Computed values

compound & space group & system & theory & remark & surface energy per unit area [J/m^2] \\
\hline
Cu4SiP8 & I41/a & (231) surface & r2SCAN & - & 0.87 \\
Co₄FeTh & P-6m2 & (11-21) facet & r2SCAN & - & 1.93 \\
Cu8In7VSe8S8 & C2 & (100) surface & r2SCAN & - & 0.48 \\
K8Ag8YBi7Cl40 & P-1 & (111) surface & r2SCAN & perhaps lowered by a distortion & 0.19 \\
PdCeSb & P6₃/mmc & (10-13) facet & r2SCAN & perhaps lowered by a distortion & 0.94 \\
MoTiN₂ & P6₃/mmc & (20-21) facet & r2SCAN & - & 2.22 \\
silver dimolybdate (Ag₂Mo₂O₇) & P-1 & (100) facet & r2SCAN & perhaps lowered by a distortion & 0.35 \\
In₂Zn₃Te₆ & R3 & (2-1-13) facet & r2SCAN+rVV10 & may be polar & 0.51 \\
BiKP₂S₆ & P2₁ & (101) facet & r2SCAN & - & 0.17 \\
AuAl31 & Pm-3m & (211) surface & r2SCAN & - & 1.05 \\
FeBi₃₁O₃₂Se₁₆ & P4mm & (101) facet & r2SCAN & perhaps lowered by a distortion & 0.50 \\
K2NaFeO3 & Cmme & (001) surface & r2SCAN & - & 0.78 \\
Ag₂CaTe₂ & P-3m1 & (10-13) facet & r2SCAN+rVV10 & perhaps lowered by a distortion & 0.48 \\
IrFeEr & Imma & (110) facet & r2SCAN & - & 2.05 \\
LiGeSbTe₃ & P3m1 & (10-13) facet & r2SCAN & - & 0.23 \\
TaZr₅Si₄ & P4/m & (121) facet & r2SCAN & - & 2.06 \\
Ni₃La₃Sb₄ & I-43d & (100) facet, no spin & r2SCAN & - & 0.95 \\
AuScGe & P6₃mc & (20-23) facet & r2SCAN+rVV10 & - & 1.58 \\
Ti₂LuNaO₆ & Pmc2₁ & (100) facet & r2SCAN & - & 1.26 \\
AlCo₄Zr & F-43m & (100) facet & r2SCAN & - & 2.28 \\
L12 Zn₃Nb & Pm-3m & (311) facet & PBEsol & - & 2.23 \\
LiGe3Te4 & Cmmm & (201) surface & r2SCAN+rVV10 & - & 0.36 \\
ScRe2O6 & P21/c & (10-1) surface & r2SCAN+rVV10 & - & 2.15 \\
TcHf₁₅O₃₂ & Cm & (100) facet & r2SCAN & - & 1.32 \\
BiSn₂Sr₅ & I4/mcm & (101) facet & r2SCAN+rVV10 & perhaps lowered by a distortion & 0.73 \\
clinopyroxene magnesium metagermanate & - & (22-1) facet & r2SCAN & - & 1.17 \\
CrP₂O₇ & P2₁ & (012) facet & r2SCAN+rVV10 & may be polar & 1.06 \\
Ga₃Co₂₀B₆ & Fm-3m & (100) facet & r2SCAN & - & 2.43 \\
BiSc₂Te & Pbcm & (210) facet & r2SCAN & - & 0.75 \\
SnCd₁₅Mg₈S₂₄ & P1 & (10-1) facet & r2SCAN & - & 0.43 \\
Sc8C3N & R-3m & (0001) surface & r2SCAN & - & 1.31 \\
Ni₇Fe₅ & C2/m & (100) facet & r2SCAN & - & 2.50 \\